DFT results

Q: What does DFT-r2SCAN give for Sc2PtSi (space group No. 11)?
A: The interband ε2 (0.5 eV) is 39, the interband ε2 (0.75 eV) is 39, the interband ε2 (1 eV) is 38, the interband ε2 (1.25 eV) is 29, the interband ε2 (1.5 eV) is 25 and the interband ε2 (2 eV) is 19.

Q: What does DFT-r2SCAN give for SrMgNi2In4 (space group No. 38)?
A: The interband ε2 (3 eV) is 15 and the interband ε2 (5 eV) is 5.2.

Q: What does DFT-r2SCAN give for Ba2Zn4Sn3Ge (space group No. 115)?
A: The interband ε2 (0.5 eV) is 38, the interband ε2 (0.75 eV) is 21, the interband ε2 (1 eV) is 11, the interband ε2 (1.25 eV) is 8.9, the interband ε2 (1.5 eV) is 14 and the interband ε2 (2 eV) is 23.

Q: What does DFT-r2SCAN give for Ca2Ir2Zn3Ga (space group No. 8)?
A: The interband ε2 (3 eV) is 8.7 and the interband ε2 (5 eV) is 4.0.

Q: What does DFT-r2SCAN give for Y2Pt4CuGe3 (space group No. 115)?
A: The interband ε2 (3 eV) is 10 and the interband ε2 (5 eV) is 7.7.

Q: What does DFT-r2SCAN give for Mn2Al (space group No. 63)?
A: The interband ε2 (3 eV) is 12 and the interband ε2 (5 eV) is 8.9.

Task: estimate the DFT-r2SCAN result for YPd2Cu3 (space group No. 191).
Answer: interband ε2 (3 eV) 11 and interband ε2 (5 eV) 5.5

Q: What does DFT-r2SCAN give for CaCu3Al2 (space group No. 65)?
A: The interband ε2 (0.5 eV) is 110, the interband ε2 (0.75 eV) is 59, the interband ε2 (1 eV) is 24, the interband ε2 (1.25 eV) is 16, the interband ε2 (1.5 eV) is 11 and the interband ε2 (2 eV) is 8.8.

Task: estimate the DFT-r2SCAN result for Sr3Pd7Ga2 (space group No. 166).
Answer: interband ε2 (3 eV) 9.5 and interband ε2 (5 eV) 5.0

Task: estimate the DFT-r2SCAN result for Y2ZrIr3 (space group P63/mmc).
Answer: interband ε2 (3 eV) 14 and interband ε2 (5 eV) 10

Q: What does r²SCAN+rVV10 give for RhRuTe6 (space group P-1)?
A: The interband ε2 (3 eV) is 20 and the interband ε2 (5 eV) is 5.6.

Q: What does DFT-r2SCAN give for La3RuC4 (space group C2/m)?
A: The interband ε2 (0.5 eV) is 45, the interband ε2 (0.75 eV) is 35, the interband ε2 (1 eV) is 36, the interband ε2 (1.25 eV) is 29, the interband ε2 (1.5 eV) is 18 and the interband ε2 (2 eV) is 14.